r2SCAN predicts that TaNb3C2As2 [P3m1] has a plasma frequency ωp of 5.16 eV, a root mean square (RMS) electron velocity on the Fermi surface of 6.79 ×10⁵ m/s, a ρ0 × λ of 12.9 ×10⁻¹⁶ Ω m², a minimum plasma frequency of 4.92 eV, a maximum plasma frequency of 5.60 eV and an electrical resistivity times electron mean free path (ρ·λ) for transport along the best axis of 11.5 ×10⁻¹⁶ Ω m².

r2SCAN+rVV10 predicts that Ni2MnTe3 [P21/m] has a plasma frequency ωp of 2.73 eV, a root mean square (RMS) electron velocity on the Fermi surface of 3.18 ×10⁵ m/s, a ρ0 × λ of 22.5 ×10⁻¹⁶ Ω m², a minimum plasma frequency of 1.72 eV, a maximum plasma frequency of 3.69 eV and an electrical resistivity times electron mean free path (ρ·λ) for transport along the best axis of 12.7 ×10⁻¹⁶ Ω m².

r2SCAN predicts that CoFeSrGe₂ [I-4m2] has a plasma frequency ωp of 2.12 eV, a root mean square (RMS) electron velocity on the Fermi surface of 2.68 ×10⁵ m/s, a ρ0 × λ of 31.8 ×10⁻¹⁶ Ω m², a minimum plasma frequency of 1.80 eV, a maximum plasma frequency of 2.65 eV and an electrical resistivity times electron mean free path (ρ·λ) for transport along the best axis of 22.7 ×10⁻¹⁶ Ω m².

r2SCAN predicts that Ga₉Hf₂Mg [P4/mmm] has a plasma frequency ωp of 6.07 eV, a root mean square (RMS) electron velocity on the Fermi surface of 8.21 ×10⁵ m/s, a ρ0 × λ of 12.0 ×10⁻¹⁶ Ω m², a minimum plasma frequency of 5.68 eV, a maximum plasma frequency of 6.25 eV and an electrical resistivity times electron mean free path (ρ·λ) for transport along the best axis of 11.4 ×10⁻¹⁶ Ω m².

r2SCAN gives YNi2GaSi [P4/nmm] a plasma frequency ωp of 4.77 eV, a root mean square (RMS) electron velocity on the Fermi surface of 4.73 ×10⁵ m/s, a ρ0 × λ of 10.7 ×10⁻¹⁶ Ω m², a minimum plasma frequency of 3.62 eV, a maximum plasma frequency of 5.25 eV and an electrical resistivity times electron mean free path (ρ·λ) for transport along the best axis of 8.76 ×10⁻¹⁶ Ω m².

r2SCAN predicts that Pt₄TaCa₂Ge₃ [P-4m2] has a plasma frequency ωp of 2.51 eV, a root mean square (RMS) electron velocity on the Fermi surface of 2.65 ×10⁵ m/s, a ρ0 × λ of 22.7 ×10⁻¹⁶ Ω m², a minimum plasma frequency of 2.34 eV, a maximum plasma frequency of 2.59 eV and an electrical resistivity times electron mean free path (ρ·λ) for transport along the best axis of 21.0 ×10⁻¹⁶ Ω m².

r2SCAN predicts that ScPd12Sn3 [P4/mmm] has a plasma frequency ωp of 2.41 eV, a root mean square (RMS) electron velocity on the Fermi surface of 4.72 ×10⁵ m/s, a ρ0 × λ of 42.7 ×10⁻¹⁶ Ω m², a minimum plasma frequency of 1.90 eV, a maximum plasma frequency of 2.63 eV and an electrical resistivity times electron mean free path (ρ·λ) for transport along the best axis of 36.4 ×10⁻¹⁶ Ω m².

r2SCAN+U predicts that Mn₃Ag₂O₈ [C2/m] has a plasma frequency ωp of 0.88 eV, a root mean square (RMS) electron velocity on the Fermi surface of 1.27 ×10⁵ m/s, a ρ0 × λ of 86.8 ×10⁻¹⁶ Ω m², a minimum plasma frequency of 0.72 eV, a maximum plasma frequency of 1.14 eV and an electrical resistivity times electron mean free path (ρ·λ) for transport along the best axis of 56.0 ×10⁻¹⁶ Ω m².

r2SCAN predicts that Ni8Al2As [Immm] has a plasma frequency ωp of 3.71 eV, a root mean square (RMS) electron velocity on the Fermi surface of 3.21 ×10⁵ m/s, a ρ0 × λ of 12.9 ×10⁻¹⁶ Ω m², a minimum plasma frequency of 2.97 eV, a maximum plasma frequency of 4.18 eV and an electrical resistivity times electron mean free path (ρ·λ) for transport along the best axis of 9.85 ×10⁻¹⁶ Ω m².

r2SCAN predicts that Ga₄Ir₅Y₂ [Fmmm] has a plasma frequency ωp of 3.43 eV, a root mean square (RMS) electron velocity on the Fermi surface of 4.06 ×10⁵ m/s, a ρ0 × λ of 19.4 ×10⁻¹⁶ Ω m², a minimum plasma frequency of 1.74 eV, a maximum plasma frequency of 4.97 eV and an electrical resistivity times electron mean free path (ρ·λ) for transport along the best axis of 10.7 ×10⁻¹⁶ Ω m².

r2SCAN predicts that Cu₂Pd₂Ta [C2/m] has a plasma frequency ωp of 3.75 eV, a root mean square (RMS) electron velocity on the Fermi surface of 5.15 ×10⁵ m/s, a ρ0 × λ of 19.5 ×10⁻¹⁶ Ω m², a minimum plasma frequency of 2.53 eV, a maximum plasma frequency of 4.34 eV and an electrical resistivity times electron mean free path (ρ·λ) for transport along the best axis of 14.9 ×10⁻¹⁶ Ω m².

r2SCAN predicts that Ga₂PtRh₂ [P-3m1] has a plasma frequency ωp of 6.20 eV, a root mean square (RMS) electron velocity on the Fermi surface of 7.31 ×10⁵ m/s, a ρ0 × λ of 9.66 ×10⁻¹⁶ Ω m², a minimum plasma frequency of 5.71 eV, a maximum plasma frequency of 6.43 eV and an electrical resistivity times electron mean free path (ρ·λ) for transport along the best axis of 8.99 ×10⁻¹⁶ Ω m².

r2SCAN gives SrAg4Ga2 [P42/mnm] a plasma frequency ωp of 4.87 eV, a root mean square (RMS) electron velocity on the Fermi surface of 7.13 ×10⁵ m/s, a ρ0 × λ of 15.8 ×10⁻¹⁶ Ω m², a minimum plasma frequency of 4.72 eV, a maximum plasma frequency of 5.17 eV and an electrical resistivity times electron mean free path (ρ·λ) for transport along the best axis of 14.2 ×10⁻¹⁶ Ω m².

r2SCAN predicts that Pt5ZnBi [P4/mmm] has a plasma frequency ωp of 4.24 eV, a root mean square (RMS) electron velocity on the Fermi surface of 4.94 ×10⁵ m/s, a ρ0 × λ of 16.0 ×10⁻¹⁶ Ω m², a minimum plasma frequency of 4.20 eV, a maximum plasma frequency of 4.26 eV and an electrical resistivity times electron mean free path (ρ·λ) for transport along the best axis of 14.7 ×10⁻¹⁶ Ω m².

r2SCAN gives Pd2AgAu3In3 [P-62m] a plasma frequency ωp of 6.34 eV, a root mean square (RMS) electron velocity on the Fermi surface of 10.2 ×10⁵ m/s, a ρ0 × λ of 13.0 ×10⁻¹⁶ Ω m², a minimum plasma frequency of 5.97 eV, a maximum plasma frequency of 6.52 eV and an electrical resistivity times electron mean free path (ρ·λ) for transport along the best axis of 12.7 ×10⁻¹⁶ Ω m².

r2SCAN predicts that La4GaGe3 [Pmm2] has a plasma frequency ωp of 2.31 eV, a root mean square (RMS) electron velocity on the Fermi surface of 3.54 ×10⁵ m/s, a ρ0 × λ of 34.9 ×10⁻¹⁶ Ω m², a minimum plasma frequency of 0.87 eV, a maximum plasma frequency of 3.56 eV and an electrical resistivity times electron mean free path (ρ·λ) for transport along the best axis of 15.0 ×10⁻¹⁶ Ω m².

r2SCAN gives La2Pt3Zn [Fmmm] a plasma frequency ωp of 3.44 eV, a root mean square (RMS) electron velocity on the Fermi surface of 4.36 ×10⁵ m/s, a ρ0 × λ of 19.5 ×10⁻¹⁶ Ω m², a minimum plasma frequency of 3.13 eV, a maximum plasma frequency of 3.95 eV and an electrical resistivity times electron mean free path (ρ·λ) for transport along the best axis of 14.3 ×10⁻¹⁶ Ω m².

r2SCAN predicts that Pd₂LaGe₂ [I4/mmm] has a plasma frequency ωp of 5.14 eV, a root mean square (RMS) electron velocity on the Fermi surface of 6.15 ×10⁵ m/s, a ρ0 × λ of 12.3 ×10⁻¹⁶ Ω m², a minimum plasma frequency of 4.51 eV, a maximum plasma frequency of 6.21 eV and an electrical resistivity times electron mean free path (ρ·λ) for transport along the best axis of 8.83 ×10⁻¹⁶ Ω m².

r2SCAN gives Hf3Se [Cmcm] a plasma frequency ωp of 2.98 eV, a root mean square (RMS) electron velocity on the Fermi surface of 3.54 ×10⁵ m/s, a ρ0 × λ of 21.2 ×10⁻¹⁶ Ω m², a minimum plasma frequency of 2.60 eV, a maximum plasma frequency of 3.40 eV and an electrical resistivity times electron mean free path (ρ·λ) for transport along the best axis of 16.5 ×10⁻¹⁶ Ω m².

r2SCAN predicts that ZnNi₂Hf [P6₃/mmc] has a plasma frequency ωp of 4.75 eV, a root mean square (RMS) electron velocity on the Fermi surface of 4.70 ×10⁵ m/s, a ρ0 × λ of 10.8 ×10⁻¹⁶ Ω m², a minimum plasma frequency of 4.48 eV, a maximum plasma frequency of 4.87 eV and an electrical resistivity times electron mean free path (ρ·λ) for transport along the best axis of 10.2 ×10⁻¹⁶ Ω m².

r2SCAN predicts that Nb₅Si₃ (pentaniobium trisilicide) [P6₃/mcm] has a plasma frequency ωp of 2.28 eV, a root mean square (RMS) electron velocity on the Fermi surface of 2.54 ×10⁵ m/s, a ρ0 × λ of 27.1 ×10⁻¹⁶ Ω m², a minimum plasma frequency of 1.98 eV, a maximum plasma frequency of 2.78 eV and an electrical resistivity times electron mean free path (ρ·λ) for transport along the best axis of 19.3 ×10⁻¹⁶ Ω m².

r2SCAN gives AuAgSc₂ [Fm-3m] a plasma frequency ωp of 4.80 eV, a root mean square (RMS) electron velocity on the Fermi surface of 5.25 ×10⁵ m/s and a ρ0 × λ of 11.5 ×10⁻¹⁶ Ω m².

r2SCAN gives Ga₂AuLa₃ [P4/mmm] a plasma frequency ωp of 3.60 eV, a root mean square (RMS) electron velocity on the Fermi surface of 3.50 ×10⁵ m/s, a ρ0 × λ of 18.2 ×10⁻¹⁶ Ω m², a minimum plasma frequency of 3.49 eV, a maximum plasma frequency of 3.66 eV and an electrical resistivity times electron mean free path (ρ·λ) for transport along the best axis of 18.0 ×10⁻¹⁶ Ω m².

r2SCAN predicts that Cr₅W [Cmmm] has a plasma frequency ωp of 3.20 eV, a root mean square (RMS) electron velocity on the Fermi surface of 5.42 ×10⁵ m/s, a ρ0 × λ of 27.4 ×10⁻¹⁶ Ω m², a minimum plasma frequency of 2.79 eV, a maximum plasma frequency of 3.45 eV and an electrical resistivity times electron mean free path (ρ·λ) for transport along the best axis of 23.4 ×10⁻¹⁶ Ω m².